DFT results

We ran r2SCAN+rVV10 on monoclinic (P21/c) ZrO2 with Si on 6.25% of the cation sites (clamped to the polar phase's (111) plane at -1% biaxial strain, in its own lowest orientation, one quasi-random Zr30Si2O64 cell) (remark: the monoclinic phase is strongly distorted) and found that its effective coordination number of Si is 4.0, its mean bond length of Si is 1.669 Å, its effective coordination number of Zr is 6.2, its mean bond length of Zr is 2.124 Å, its effective coordination number of O is 2.9 and its mean bond length of O is 2.072 Å. When the reactant complex of the gas-phase oxidative addition Ir(MeCp) + HCl → IrH(MeCp)Cl (spin multiplicity 3) is calculated with PW6B95-D3(BJ)//ωB97X-D3(BJ) (remark: not checked against measurements; strong spin-orbit coupling is left out), the enthalpy at 298 K relative to the separated reactants is -81.2 kJ/mol. When gaseous RuBr2(CO)3⁻ (doublet, anion of: dibromotricarbonylruthenium) is calculated with ωB97X-D3(BJ), the smallest C-Ru-C angle is 93 degrees and the largest C-Ru-C angle is 96 degrees. When TS1 for Si–O bond cleavage in Si(OH)F2-OSiH3 (SiO2 cluster model) by aqueous HF2⁻ (4 further explicit waters, etchant at 1 mol/L, associative path; at this point: Si-F forms and 2 H transfers) is calculated with ωB97M-V/SMD//B3LYP-D4, the Si-O Wiberg bond order (bond to the leaving group) is 0.75, the intrinsic atomic orbital charge on the central Si is 2.02 e, the intrinsic atomic orbital charge on the leaving O is -1.02 e and the Si-F Wiberg bond order (forming bond) is 0.12. We ran ωB97M-V/SMD//B3LYP-D4 on Si nitride Si-N bond cleavage by OH⁻ (Si(NHSiH3)(NH2)2-NH2 cluster, aqueous phase) (3 additional explicit water molecules, 1 M etchant, associative mechanism) (remark: this method missed its lab check) and found that its Gibbs energy of the reactant complex relative to the separated reactants (25 °C) is 27.1 kJ/mol, its Gibbs energy of the first transition state relative to the separated reactants (Si-O forms, 25 °C) is 61.1 kJ/mol, its Gibbs energy of the first intermediate relative to the separated reactants (adduct, 25 °C) is 36.2 kJ/mol, its Gibbs energy of the second transition state relative to the separated reactants (H transfer, 25 °C) is 39.6 kJ/mol, its Gibbs energy of the second intermediate relative to the separated reactants (adduct, 25 °C) is 19.3 kJ/mol and its Gibbs energy of the product complex relative to the separated reactants (25 °C) is -34.2 kJ/mol. We ran PBE0-D3(BJ)//ωB97X-D3(BJ) on the gas-phase electron-impact dissociative ionization LaCl3(PH3) + e⁻ → PH3⁺ + LaCl3 + 2e⁻ (remark: not checked against measurements) and found that its thermochemical threshold energy at 0 K is 10.41 eV. When gaseous RuCpEt(CO)⁺ (doublet, cation of: carbonyl(cyclopentadienyl)(ethyl)ruthenium) is calculated with ωB97X-D3(BJ), the shortest Ru-C distance (center to ligand) is 1.925 Å, the longest Ru-C distance (center to ligand) is 2.268 Å, the C-Ru-C angle is 85 degrees, the smallest C-Ru-Cp angle is 120 degrees and the largest C-Ru-Cp angle is 127 degrees. We ran HSE06+rVV10 on r2SCAN+rVV10 geometries on single K adatom on a free-standing pristine GaS monolayer (remark: not checked against measurements) and found that its barrier to pass through the sheet from where it lands is 4.04 eV. We ran DFT-r2SCAN on Ga-doped wurtzite Al0.67Sc0.33N with Ga on 50% of cation sites (relaxed lattice parameters and positions (zero stress), one Ga24Sc16Al8N48 SQS, no configurational averaging) (remark: the same calculation in r2SCAN+rVV10 missed its lab check) and found that its electromechanical coupling kt² is 10.5 %. We ran ωB97M-V/SMD//B3LYP-D4 on the intermediate in the aqueous oxidation of the Ge-Si bond of GeH(SiH3)F-SiH3 (a cluster model of SiGe) by peracetic acid (3 further explicit waters, etchant at 1 mol/L, multistep oxidation; at this point: with the bond whole) and found that its Ge-Si Wiberg bond order (bond to the leaving group) is 0.87, its intrinsic atomic orbital charge on the central Ge is 0.44 e and its intrinsic atomic orbital charge on the leaving Si is 0.61 e. We ran r2SCAN on HSE06 geometries on C replacing O in m-zirconia (Q = +2, S = 1, O site, CN 3, avg. d(O–Zr) = 2.09 Å, ~C1) (remark: this charge is never the stable one; the ground state is unsure) and found that its net spin on all the C atoms is 1.19 electrons, its net spin on all the O atoms is 0.52 electrons and its net spin on all the Zr atoms is 0.29 electrons. When the isolated neutral Y–Xe diatomic system (energetically lowest electronic state obtained) is calculated with scalar-relativistic r2SCAN, the energy of the next electron configuration found above the lowest (0.4 Å apart) is 0.94 eV, the energy of the next electron configuration found above the lowest (0.5 Å apart) is 0.68 eV, the energy of the next electron configuration found above the lowest (1 Å apart) is 0.91 eV, the energy of the next electron configuration found above the lowest (1.1 Å apart) is 0.73 eV, the energy of the next electron configuration found above the lowest (1.2 Å apart) is 0.20 eV and the energy of the next electron configuration found above the lowest (1.3 Å apart) is 0.24 eV.